crystal, symmetry, system, experiment, theory, remark, result
Ag2Ga2S5Zn, Cm, ε_biax = -0.5% in the (001) plane, -, PBEsol, -, "hole mass (harmonic mean over directions) 0.723 m_e; energy relative to the unstrained cell 0.309 meV/atom; mean in-plane stress, positive in tension -0.409 GPa"
Bi2O7Si2, C2/m, ε_biax = +1% in the (001) plane, -, mBJ, -, hole mass (harmonic mean over directions) 1.039 m_e
C4Cl6Ge2O4Ru, P21/c, P = 4 GPa, -, optPBE-vdW, doubtful, hole mass (harmonic mean over directions) 3.144 m_e
AlFeH6Na, P312, ε_biax = +1.5% in the (0001) plane, -, PBEsol, doubtful, hole mass (harmonic mean over directions) 7.242 m_e
C18H10Cl2, P-1, P = 2 GPa, -, rVV10, doubtful: two programs disagree under rVV10, hole mass (harmonic mean over directions) 2.375 m_e
T-NbO4Y, -, ε_biax = +2% in the (001) plane, -, LDA, doubtful, hole mass (harmonic mean over directions) 1.645 m_e
Xe, Im-3m, +1.2% [001]/[110] shear strain, -, r2SCAN, doubtful, hole mass (harmonic mean over directions) 2.120 m_e
Na2AgTlF6, R3, at 5 GPa, -, HSE06, doubtful, hole mass (harmonic mean over directions) 9.239 m_e
GaInO6Sc2, R3, -0.75% axial strain in the [11-20] direction, -, mBJ, doubtful, hole mass (harmonic mean over directions) 2.479 m_e
CsCl-type SrTe, Pm-3m, at 1 GPa, -, rMGGAC, -, hole mass (harmonic mean over directions) 0.304 m_e; median energy of the optical transitions 5.420 eV
Ba2CN2H2, P-3m1, -, -, AM05, -, hole mass (harmonic mean over directions) 1.244 m_e; shear modulus (Hill average) 8.57 GPa; Young's modulus (Hill average) 24.02 GPa; elastic constant C11 65.47 GPa; elastic constant C12 26.78 GPa
HgIn4P4Se, R3m, -, -, r2SCAN, -, hole mass (harmonic mean over directions) 0.159 m_e
O2Si, P1, +2% axial strain in the [100] direction, -, HSE06, doubtful, hole mass (harmonic mean over directions) 4.387 m_e
As3KMg4, R-3m, -, -, TASK, -, hole mass (harmonic mean over directions) 0.476 m_e
spinel GeMg2O4, -, P = 10 GPa, -, r2SCAN, -, hole mass (harmonic mean over directions) 0.950 m_e
BeP2, P21/c, "biaxially strained by +1% in the (010) plane, cell otherwise fixed", -, PBEsol, -, "hole mass (harmonic mean over directions) 0.421 m_e; energy relative to the unstrained cell 2.029 meV/atom; mean in-plane stress, positive in tension 2.071 GPa"
Mn3O6W, R-3, -1.5% axial strain in the [11-20] direction, -, PBEsol, not the ground state; doubtful: the gap is so narrow that the bands may be inverted, hole mass (harmonic mean over directions) 1.812 m_e
wurtzite CdS, P63mc, +1% axial strain in the [1-100] direction, "unstrained CdS (wurtzite, P63mc): hole mass = 0.8 m_e", rSCAN, -, hole mass (harmonic mean over directions) 0.399 m_e
Al2O5Ti, Pnnm, ε_biax = +3% in the (010) plane, -, PBEsol, doubtful, hole mass (harmonic mean over directions) 3.242 m_e
BaLi2O4Si, I-42m, at the lattice parameters of Li2BaGeO4, -, HLE16, -, hole mass (harmonic mean over directions) 1.807 m_e
C3H5N9, P-1, P = 4.5 GPa, -, rVV10, doubtful, hole mass (harmonic mean over directions) 4.685 m_e
Al3AsGa4P6, R3m, -, -, PBEsol, -, hole mass (harmonic mean over directions) 0.317 m_e
O6ScTaZr, P42nm, +2.25% [001]/[110] shear strain, -, mBEEF, -, hole mass (harmonic mean over directions) 2.150 m_e
r-BN, R3m, +4.5% [1-100]/[11-20] shear strain, -, vdW-DF-C09, doubtful, hole mass (harmonic mean over directions) 0.913 m_e